At the PBEsol+SOC level, trigonal CuCdZnO3 [P-3m1] shows a density of states N(E) averaged over approximately EF ± 0.4 eV of 0.414 states/eV per atom, a maximum site-projected spin moment of 0.561 Bohr magnetons and a largest single-atom μ_orb (magnitude) of 0.075 Bohr magnetons.
According to r2SCAN meta-GGA, monoclinic Li3TaSe3S [Cm] has a ΔHf of -1.2 eV/atom.
According to HSE06 hybrid DFT, tetragonal BaSr2Zn [P4/mmm] has a frequency of the lowest Γ-point optical mode (negative values denote imaginary frequencies) of 35.13 cm⁻¹.
According to PET-OMat-S (machine-learned potential), cubic AuAgCuZn [F-43m] has a bulk modulus K of 112 GPa.
At the SevenNet-0+D3(BJ) (machine-learned potential) level, rhombohedral MgCd2Zn2O5 [R3m] ((10-10) plane strained biaxially by +1%) shows a strain energy per atom of 1.240 meV per atom and a mean in-plane stress σ∥ (positive = tensile) of 1.447 GPa.
At the vdW-DF level, trigonal Ti2CN4 [P-3m1] shows a ΔHf of -1.1 eV/atom.
According to r2SCAN meta-GGA, rock-salt ZnS [Fm-3m] has a lattice constant a of 5.062 Å, a density of 4.990 g/cc, an average distance from each atom to its closest neighbor of 2.531 Å and a mean nearest-neighbour (NN) distance of zinc for a coordination number of 6 of 2.531 Å. In experiments on ZnS (wurtzite, P63mc), the density is 4.03 g/cm³.
At the HSE06 hybrid DFT level, rhombohedral Sc4InAl3N8 [R3m] shows a ΔHf of -1.4 eV/atom.